Simulation summary

Within DFT-HSE06, the (11-20) facet of trigonal PtRuBaO6 in No. 149 (thickness t = 10.5 Å) is found to have a net magnetic moment of 0.11 μB per atom.